Calculated properties

At the DFT (PBE) level, cubic cadmium sulphide [F-43m, cubic] (at 4 GPa) shows a birefringence (extraordinary less ordinary index) of 0.000. Measurements on CdS (hexagonal, P63mc) at ambient pressure find a size of the birefringence of 0.023 (at 589 nm).
At the DFT (PBE) level, Au1 O2 Y1 [P6_3/mmc, hexagonal] (-1.5% biaxial strain in the (0001) plane) (remark: doubtful) shows a birefringence (extraordinary less ordinary index) of -0.101.
At the DFT (PBE) level, zinc-blende ZnSe shows a birefringence (extraordinary less ordinary index) of 0.000.
According to DFT (PBE), rock-salt lead(II) telluride has a birefringence (extraordinary less ordinary index) of 0.000.
According to r²SCAN+D3(BJ), spinel zirconium(IV) nitride has a birefringence (extraordinary less ordinary index) of 0.000.
According to DFT (PBEsol), titania [P6_222, hexagonal] (remark: doubtful) has a birefringence (extraordinary less ordinary index) of 0.036. Experimentally, TiO2 (rutile, P42/mnm) has a size of the birefringence of 0.287 (at 589 nm).
At the DFT (PBE) level, O6 Te1 W1 [R-3, rhombohedral] (remark: doubtful) shows a birefringence (extraordinary less ordinary index) of 0.067.
At the DFT (PBE) level, KAg3Li4S4 [P-43m] shows a birefringence (extraordinary less ordinary index) of 0.000.